GeTe2 (110) (I-42d), 12.4 Å thick film
functional: HSE12
computed bandgap: 0.8 eV
experiment: GeTe2 (cubic): optical gap 0.7 eV (film, annealed at 200 °C, crystallised, some Te-Te bonds, Tauc plot)

NbVB (I4/mmm), (001) surface, 19.5 Å film
functional: PBEsol
density of states within about 0.2 eV of the Fermi energy: 0.700 states/eV per atom

Bi2Se3 (P-1), neutral Cu interstitial defect (Cu_i), 30-site supercell
functional: r2SCAN
max. displacement of host atoms: 0.239 Å

Ag3RuSc4 (110) (P4/mmm), 11.5 Å thick film
functional: r2SCAN
density of states within about 0.2 eV of the Fermi energy: 0.798 states/eV per atom

CrPd14Te (P4/mmm), neutral Te-on-Pd antisite (site 3 of 5), 32-atom cell, from the pure elements
functional: r2SCAN+rVV10
defect formation enthalpy ΔHf: -1.2 eV

La4Mg3Ge (110) (P4/mmm), 13.9 Å thick film
functional: HSE12s
density of states within about 0.2 eV of the Fermi energy: 0.773 states/eV per atom

AuBa2O2Br (R-3m), neutral Br vacancy (V_Br), 24-site supercell
functional: ωB97X
net μ_spin per cell: 1 μ_B

Na3BrI2 (110) (I4/mmm), 9.4 Å thick film
functional: HSE06
γ_surf: 0.1 J/m^2

MoNbW6Ta2 (Amm2)
functional: PBEsol
cell volume per atom: 16 Å³ per atom

CoPSe (P213), (001) surface, 8.3 Å film
functional: PET-OMat-S (machine-learned potential)
γ_surf: 1.0 J/m^2

Al3MgBa2Ge4 (C222), Al-site Pb (Pb_Al) (5-fold site), 1 out of 9
functional: PET-OMAD-S (machine-learned potential)
ΔE_sub: 0.8 eV

AgAu5Pd6 (P2/m)
functional: r2SCAN
ΔEf: -0.1 eV atom⁻¹

PtCoMn6 (P4/mmm), Co-site Ir (Ir_Co), 1 out of 4
functional: LDA
remark: doubtful: it includes the strain energy of another functional's geometry
ΔE_sub: -0.1 eV

Sn3GeSSe7 (Cm)
functional: PBEsol+D3(BJ)
computed Eg (direct): 0.561 eV

In2Ba3As4 (C2/m)
functional: SevenNet-0 (machine-learned potential)
bulk modulus K: 26 GPa

stannite ZnCu2SiTe4, Cu-site Rh (Rh_Cu), 1 out of 10
functional: r2SCAN
remark: doubtful
ΔE_sub: 1.2 eV